First-principles data

[RPBE] MoTaW14 [I-42m] (remark: doubtful: it includes the strain energy of another functional's geometry): formation energy from the elements = 0.08 eV/atom
[PBE] ordered Sn0.5Si0.5C [P63mc]: formation energy from the elements = 0.41 eV/atom
[PBE] AlY3O6 [Cmc21] (remark: doubtful: it includes the strain energy of another functional's geometry): formation energy from the elements = -3.44 eV/atom
[PBEsol] Li2Ge2TaNbO10 [P21/m] (remark: doubtful: it includes the strain energy of another functional's geometry): formation energy from the elements = -2.33 eV/atom
[PET-MAD-S 1.6 (machine-learned potential)] Cu2AgPt [Pmm2]: formation energy from the elements = -0.01 eV/atom
[PBEsol] Rh4CuCoO8 [F-43m]: formation energy from the elements = -0.74 eV/atom
[PBE+D3(BJ)] CdI2-type VTe2, atomically thin sheet, 1 layer thick: formation energy from the elements = -0.16 eV/atom
[PBEsol] SnCa [Cmcm] (remark: doubtful: it includes the strain energy of another functional's geometry): formation energy from the elements = -0.63 eV/atom; vs expt.: formation enthalpy -38 kcal/mol (298 K)
[SevenNet-0 (machine-learned potential)] Pb2SnS2Se [P3m1]: formation energy from the elements = -0.50 eV/atom
[SCAN] BiSbSe2Te [R3m] (remark: doubtful: it includes the strain energy of another functional's geometry): formation energy from the elements = -0.19 eV/atom
[SevenNet-0 (machine-learned potential)] Au4Ti [I4/m]: formation energy from the elements = -0.29 eV/atom
[r2SCAN] GaIn5Sb3As3 [Cm]: formation energy from the elements = -0.29 eV/atom
[PET-OMat-S (machine-learned potential)] LiC6 [P6/mmm]: formation energy from the elements = -0.15 eV/atom
[PBE] Hg5S2Se2Te [Imm2] (remark: doubtful: it includes the strain energy of another functional's geometry): formation energy from the elements = -0.16 eV/atom
[LDA] NiTi2HfSi4 [Pm] (remark: doubtful: it includes the strain energy of another functional's geometry): formation energy from the elements = -0.58 eV/atom
[PBEsol] WMoGeSi3 [P4mm]: formation energy from the elements = -0.41 eV/atom